Calculated properties

When AlSiSe in R-3m, No. 166 is calculated with DFT-HSE06, the computed energy band gap is 1.76 eV.
We ran DFT-r2SCAN on Fe₂CeSi₂ in I4/mmm, No. 139 and found that its shear elastic modulus is 68.3 GPa and its Young's modulus is 171 GPa.
We ran r2SCANh on anatase (titanium(IV) oxide) and found that its computed E_g^dir is 3.74 eV and its crystallographic density D_x is 3.91 g/cc. In the lab, TiO2 (I41/amd) shows a smallest direct gap of 3.5 eV (anatase) and a density of 3.893 g/cm³ (anatase, 298 K, X-ray diffraction).
We ran DFT-HSE06 on Cs3AuO2 in Ibam and found that its computed energy band gap is 2.70 eV.
We ran r2SCAN+rVV10 on FeTaO₄ (iron orthotantalate) in I4₁md, No. 109 and found that its crystallographic density D_x is 7.57 g/cc, its formation energy with respect to competing phases is 17 meV atom⁻¹ and its atomisation energy per atom is 6.64 eV per atom.
We ran DFT-HSE06 on NaBeAs in P-6m2 and found that its computed energy band gap is 1.04 eV.
We ran r2SCAN+rVV10 on Ni3UO6 in R-3 and found that its formation enthalpy is -1.98 eV per atom.
We ran r2SCAN+rVV10 on BePO₃F in P2₁, No. 4 and found that its computed difference between the minimum direct gap and the fundamental band gap of the freestanding monolayer is 0.20 eV, its depth of the highest occupied state below the vacuum level in an isolated layer is 8.90 eV, its vacuum level offset ΔE_vac between the two sides of an isolated layer is 0.00 eV, its computed bandgap difference ΔE_g (isolated layer minus bulk crystal) is 0.22 eV and its total magnetic moment per area of an isolated single layer is 0 μB per nm².